compound  symmetry  functional  spin splitting between the valence band edges [eV]  conduction band edge splitting ΔEc between spin channels [eV]
LiVP2O7  P21  r2SCAN+U  1.70  1.28
NbEu₃O₆  P2₁/c  r2SCAN meta-GGA  3.01  1.00
ScCeSe₃  Cmcm  r2SCAN meta-GGA  0.41  0.07
Fe₇Pb₇F₃₄  P1̄  r2SCAN+U  2.00  0.04